According to r²SCAN+rVV10, C10H12ClCuNO4 (space group P-1) has a number of electrons in occupied 2p states per C atom of 2.6, a barycentre of the filled part of the C 2p band referenced to the valence band edge Ev of -5.53 eV, a number of electrons in occupied 2p states per O atom of 4.7, a barycentre of the filled part of the O 2p band referenced to the valence band edge Ev of -4.16 eV, a number of electrons in occupied 3p states per Cl atom of 5.1 and a barycentre of the filled part of the Cl 3p band referenced to the valence band edge Ev of -3.17 eV.
According to r²SCAN+rVV10, monoclinic C7H12AgNO3S (space group C2) has a number of electrons in occupied 2p states per N atom of 3.8, a barycentre of the filled part of the N 2p band referenced to the valence band edge Ev of -5.89 eV, a number of electrons in occupied 1s states per H atom of 0.6, a barycentre of the filled part of the H 1s band referenced to the valence band edge Ev of -5.98 eV, a number of electrons in occupied 3p states per S atom of 3.9 and a barycentre of the filled part of the S 3p band referenced to the valence band edge Ev of -3.63 eV.
At the r²SCAN+U level, Tl2MnPuCl8 (space group P-1) shows a number of electrons in occupied 5f states per Pu atom of 4.8, a barycentre of the filled part of the Pu 5f band referenced to the valence band edge Ev of -2.47 eV, a number of electrons in occupied 3p states per Cl atom of 5.4 and a barycentre of the filled part of the Cl 3p band referenced to the valence band edge Ev of -2.33 eV.
According to DFT-r2SCAN, VRh5Zn4 (space group P4/mmm) has a number of electrons in occupied 3d states per V atom of 3.7, a normalized first moment of the occupied V 3d projected density of states about EF of -2.65 eV, a number of electrons in occupied 4d states per Rh atom of 8.6, a normalized first moment of the occupied Rh 4d projected density of states about EF of -2.42 eV, a number of electrons in occupied 3d states per Zn atom of 10 and a normalized first moment of the occupied Zn 3d projected density of states about EF of -6.85 eV.